With transition-state theory on r2SCAN+rVV10, we obtain for one NH3 molecule in phosphorus-doped oxide (PSG) with 1 P per 8 Si (Si32P4O74 cell) (in the ring of 7 Si, 2 P and 9 O forming one cell's limiting constriction, whose centre lies 2.32 Å from the nearest atom of the undistorted network, shortest contact 2.05 Å for H···O) (remark: not checked against measurements; the glass is a bond-switching model; uncertain by an order of magnitude or more; a real film may be far more permeable) a log₁₀[P/(mol m⁻¹ s⁻¹ Pa⁻¹)] (that cell, dilute gas, 200 °C) of -17.3, a log₁₀[P/(mol m⁻¹ s⁻¹ Pa⁻¹)] (that cell, dilute gas, 400 °C) of -16.7 and a log₁₀[P/(mol m⁻¹ s⁻¹ Pa⁻¹)] (that cell, dilute gas, 900 °C) of -15.9.
Calculations on one Kr atom in a-SiOCN (11 at.% H, Si40O40N18C10H14 supercell) with transition-state theory on PBE0-D3(BJ) on r2SCAN+rVV10 geometries (remark: not checked against measurements; the glass is a bond-switching model; uncertain by an order of magnitude or more; a real film may be far more permeable) yield a log10 of the permeability coefficient in mol/(m·s·Pa) at infinite dilution and 200 °C, median over 5 simulation cells of -29.6 and a log10 of the permeability coefficient in mol/(m·s·Pa) at infinite dilution and 400 °C, median over 5 simulation cells of -25.1.
With transition-state theory on r2SCAN+rVV10, we obtain for one NH3 molecule in normal-density SiO2 continuous random network generated by bond switching (diffusion bottleneck of a single cell, in an Si7O7 ring, centered 1.94 Å from the closest atom of the guest-free glass, closest contact d(H–O) = 1.79 Å) (remark: not checked against measurements; the glass is a bond-switching model; uncertain by an order of magnitude or more; a real film may be far more permeable) a log₁₀[P/(mol m⁻¹ s⁻¹ Pa⁻¹)] (that cell, dilute gas, 200 °C) of -20.5, a log₁₀[P/(mol m⁻¹ s⁻¹ Pa⁻¹)] (that cell, dilute gas, 400 °C) of -19.2 and a log₁₀[P/(mol m⁻¹ s⁻¹ Pa⁻¹)] (that cell, dilute gas, 900 °C) of -17.8.
With transition-state theory on rev-vdW-DF2 on r2SCAN+rVV10 geometries, we obtain for one HCl molecule in porous organosilicate glass (SiCOH) with two methyl groups to three Si (modelled as Si27C18O45H54) (remark: not checked against measurements; the glass is a bond-switching model; uncertain by an order of magnitude or more; a real film may be far more permeable; in some cells a lower path may be missing, or the top is approximate, as no saddle converged, or the gas only turns or shifts at the saddle) a log10 of the permeability coefficient in mol/(m·s·Pa) at infinite dilution and 200 °C, median over 5 simulation cells of -11.2 and a log10 of the permeability coefficient in mol/(m·s·Pa) at infinite dilution and 400 °C, median over 5 simulation cells of -11.7.